Simulation summary

ScCuZn intermetallic (Cmcm, orthorhombic) / DFT (PBEsol) / formation energy per atom: -0.32 eV atom⁻¹
hafnium tin oxide HfSnO₄ (Cmmm, orthorhombic) / PET-OMat-S (machine-learned potential) / V/N: 12.7 Å³/atom
MoCr2Si6 (C222), -0.5% biaxial strain in the (001) plane / DFT (PBE) / lattice parameter a: 4.482 Å / unit-cell parameter b: 7.716 Å / lattice constant c: 6.458 Å / density: 5.479 g/cm^3 / average nearest-neighbour interatomic distance: 2.482 Å / distance from molybdenum to the closest atom in its first coordination shell: 2.555 Å
K₂BaMgP₂O₈ (P3̄m1, trigonal) / TPSS (remark: doubtful: it includes the strain energy of another functional's geometry) / formation energy per atom: -2.60 eV atom⁻¹
Ba2ZrTiO6 (P4/mmm) / DFT (PBEsol) / V/N: 13.6 Å³/atom
lanthanum tungsten molybdenum nitride La₂WMoN₆ (Pmm2, orthorhombic), ε_[010] = +2.4%, uniaxial / DFT (PBE) / mean ε_trans: -1.634 %
titanium molybdenum nitride Ti₃MoN₂ (Imm2, orthorhombic), ε_[001] = +3%, uniaxial / PET-OMat-S (machine-learned potential) / V/N: 12.8 Å³/atom
In₃AlN₂Sb₂ (Cmm2, orthorhombic), at 3 GPa / DFT (r2SCAN) / V/N: 21.3 Å³/atom
CdWMoO6, sheet / DFT-LDA / N(E) within ~0.2 eV of E_F: 0.417 states/eV per atom
Li4TiCO6 (C2), -3% biaxial strain in the (001) plane / DFT (PBEsol) / energy relative to the unstrained structure: 7.411 meV/atom / ⟨σ_∥⟩ (tension positive): -4.035 GPa
GeSb2Te4, sheet / vdW-DF2 (remark: doubtful) / electron affinity (EA): 5.36 eV
magnesium cadmium mercury telluride MgCd₂HgTe₄ (Pm, monoclinic) / PBE+D3(BJ) (remark: doubtful: it includes the strain energy of another functional's geometry) / formation energy per atom: -0.36 eV atom⁻¹
strontium hafnium titanium oxide Sr₃Hf₂TiO₉ (P3̄m1, trigonal) / DFT (PBEsol) / electron effective mass m*: 0.64 m_e
W2MoN3 (Immm) / DFT (PBE) / V/N: 10.3 Å³/atom
CrSi2-type tantalum digermanide / PW91 / N(E) within ~0.2 eV of E_F: 0.383 states/eV per atom
scandium indium aluminum nitride Sc₂InAl₂N₅ (R3̄m, rhombohedral) / MACE-MPA-0 (machine-learned potential) / formation energy per atom: -1.13 eV atom⁻¹
Y₂CoAg intermetallic (P4/mmm, tetragonal) / PET-OMat-S (machine-learned potential) / Hill-averaged shear modulus G_H: 31.73 GPa / polycrystalline Young's modulus (Hill): 82.88 GPa / elastic stiffness constant C11: 122.8 GPa / elastic stiffness constant C12: 44.35 GPa / elastic stiffness constant C13: 52.38 GPa / elastic stiffness constant C33: 98.17 GPa
zinc tantalum oxide Zn₄Ta₂O₉ (P3̄c1, trigonal), biaxially strained by -0.5% in the (0001) plane / DFT-LDA / electron effective mass m*: 0.53 m_e
niobium molybdenum sulfide NbMo₃S₈ (P6̄m2, hexagonal) / rev-vdW-DF2 / density: 4.851 g/cm^3 / average nearest-neighbour interatomic distance: 2.426 Å / lattice parameter a: 3.206 Å / lattice constant c: 24.50 Å / ⟨d_NN⟩ (Nb site, 6-fold coordination): 2.452 Å
copper niobium oxide CuNbO₃ (R3c, rhombohedral) / DFT (PBE) / frequency of the lowest Γ-point optical mode (negative values denote imaginary frequencies): 69.26 cm^-1
BiTaSe4 (C2/c) / DFT (PBE) / shortest Bi nearest-neighbor distance: 2.838 Å
WMoCo6 (P-6m2) / SevenNet-0 (machine-learned potential) / formation energy per atom: -0.14 eV atom⁻¹
ZrNb7 (P2/m), -0.75% biaxial strain in the (100) plane / DFT (PBEsol) / N(E) within ~0.2 eV of E_F: 1.537 states/eV per atom / ⟨σ_∥⟩ (tension positive): -1.044 GPa
calcium zinc oxide CaZnO₂ (Cm, monoclinic) / BLYP / hole effective mass m_h* harmonically averaged over directions: 1.071 m_e
thallium gallium fluoride TlGaF₄ (I4̄m2, tetragonal) / DFT-LDA (remark: without LO-TO splitting) / top zone-centre optical mode: 602 cm^-1
aluminum molybdenum oxide Al₆MoO₁₂ (R3̄, rhombohedral) / DFT (PBEsol) / Hill-averaged shear modulus G_H: 118.3 GPa / polycrystalline Young's modulus (Hill): 302.6 GPa / elastic stiffness constant C11: 381.9 GPa / elastic stiffness constant C12: 135.4 GPa / elastic stiffness constant C13: 164.4 GPa
Ga2AlBAs4 (P3m1), -3% uniaxial strain along [1-100] / DFT (PBE) / V/N: 20.9 Å³/atom
thallium iron oxide Tl₁₄Fe₂O₉ (P3, trigonal) / PBE+U / V/N: 23.6 Å³/atom
AgSn intermetallic (P6̄m2, hexagonal) / DFT (r2SCAN) / frequency of the lowest Γ-point optical mode (negative values denote imaginary frequencies): 59.74 cm^-1
yttrium tantalate (YTaO₄) (P2₁, monoclinic), biaxially strained by +2.4% in the (001) plane, cell otherwise fixed / DFT (PBE) / calculated E_g: 3.16 eV; vs experimental value: unstrained YTaO4 (phase not stated): optical gap = 5.0 eV (luminescence excitation spectrum)
barium indium phosphide BaInP (I4₁md, tetragonal), at 1.5 GPa / PET-OMAD-S (machine-learned potential) / V/N: 27.8 Å³/atom
ordered Ga₀.₅Al₀.₅N (P6̄m2, hexagonal) / LAK / calculated lowest direct bandgap: 2.699 eV